Calculated properties

| crystal | space group | case | functional | remark | result |
|---|---|---|---|---|---|
| fct CoPt | - | In-for-Pt substitution, dopant: In, 25% | TASK | - | density of states within about 0.4 eV of the Fermi energy 0.920 states/eV per atom; spin polarization around the Fermi energy -77.00 %; cell spin magnetic moment 8.803 Bohr magnetons; maximum atom-resolved spin moment 2.106 Bohr magnetons |
| elpasolite ErF₆NaRb₂ | - | - | PBEsol | - | theoretical maximum bandgap in the neighbourhood of the Fermi energy 0.725 eV; theoretical occupied-unoccupied gap 0.000 eV |
| Ag2CuInS4 | I-4 | neutral Ag vacancy (site 2 of 2), 32-atom cell | r2SCAN+SOC | - | density of states within about 0.4 eV of the Fermi energy 0.691 states/eV per atom |
| InZr5N4 | C2/m | - | r2SCAN | - | formation energy -1.0 eV per atom |
| (112̄0)-oriented InNTi₂ surface | R3̄m, #166 | film 6.1 angstroms in thickness | HSE06 | - | work function 3.5 eV |
| HfGaAl | P4/nmm | - | HSE06 | - | theoretical VBM–CBM gap 0.0 eV |
| (112̄0)-oriented HfMgSn₂ surface | R3̄m, #166 | film 8.3 angstroms in thickness | MVS | - | work function 3.8 eV |
| Ge₂La₃Ni₂ | Immm, #71 | - | HSE06 | doubtful: it includes the strain energy of another functional's geometry | formation energy -0.7 eV per atom |
| CoH₆Rb₃ | Fm3̄m, #225 | neutral Rb self-interstitial, 40-atom supercell | HSE06 | - | theoretical maximum bandgap in the neighbourhood of the Fermi energy 3.742 eV; theoretical occupied-unoccupied gap 0.000 eV |
| As₂Ba₄BiSbZn₂ | Pm, #6 | - | N12 | doubtful: it includes the strain energy of another functional's geometry | excess enthalpy over a mechanical mixture of P21/m Ba₂ZnAsSb and P21/m Ba₂ZnAsBi 1.218 meV per atom |
| CaPd4Au8 | C2/m | neutral Au vacancy (14-fold site), 26-atom cell, from the pure elements | LDA | doubtful: it includes the strain energy of another functional's geometry | formation energy E_f 1.6 eV |
| BaCu₃S₃ | R3̄, #148 | Cl-for-S substitution, 1 out of 12 | r2SCAN | - | ΔE_sub -1.0 eV |
| Hf3Cr2FeAu3Si6 | F222 | - | r2SCAN | - | calculated density 10.13 g/cm3; avg. NN distance r_NN 2.466 Å; lattice constant a 5.500 Å; b-axis lattice constant 10.48 Å; cell parameter along the c axis 16.55 Å; average distance from Fe to its 8 nearest neighbors 2.569 Å |
| (1 1 0)-oriented CaGeSr surface | F4̄3m, #216 | film 5.2 angstroms in thickness | r2SCAN | - | surface energy γ 0.6 J m⁻² |
| Ba₅Bi₂O₂ | C2/m, #12 | - | HSE12s | - | theoretical maximum bandgap in the neighbourhood of the Fermi energy 1.359 eV; theoretical occupied-unoccupied gap 1.359 eV |
| TiMo4 | R-3m | (10-11) surface, 11.0 Å film | r2SCAN | - | avg. NN distance r_NN 2.577 Å; vertical distance between the film's topmost and bottommost nuclei 10.04 Å; closest atom–atom distance 2.479 Å |
| Al₅Mn | P6̄2m, #189 | - | r2SCAN+SOC | - | theoretical VBM–CBM gap 0.0 eV |
| Hg₄O₈STe | P2, #3 | - | r2SCAN+D3(BJ) | - | calculated density 7.247 g/cm3; avg. NN distance r_NN 1.817 Å; lattice constant a 6.421 Å; b-axis lattice constant 4.566 Å; cell parameter along the c axis 8.523 Å; β (conventional cell) 91.65 deg |
| (1 0 0)-oriented AgAl₄Cu₂ surface | I4mm, #107 | film 4.1 angstroms in thickness | PBEsol | doubtful: the cell's symmetry or starting geometry may have kept it from a lower structure | work function 4.3 eV |
| LaRhSiN | P4/nmm | - | HSE06 | - | density of states within about 0.2 eV of the Fermi energy 0.257 states/eV per atom |
| (0 1 0)-oriented Al₂As₄Ga₃P surface | Cm, #8 | film 4.0 angstroms in thickness | PBEsol | - | conduction band minimum below the vacuum level 3.8 eV |
| As₂InK₂Na | C2/c, #15 | neutral K-on-In antisite, 24-atom supercell | MS1 | doubtful: the moment doesn't fit the electron count, so bands are partly filled on this k-mesh | cell spin magnetic moment 1.702 Bohr magnetons; maximum atom-resolved spin moment 0.184 Bohr magnetons |
| (1 1 0)-oriented Se₄Zr₃ surface | C2/m, #12 | film 10.4 angstroms in thickness | HSE06 | doubtful: it includes the strain energy of another functional's geometry | surface energy γ 0.7 J m⁻² |
| HfMg₂Sc₃ | P4/mmm, #123 | neutral Mg vacancy, 24-atom supercell | rev-vdW-DF2 | - | density of states within about 0.4 eV of the Fermi energy 1.268 states/eV per atom |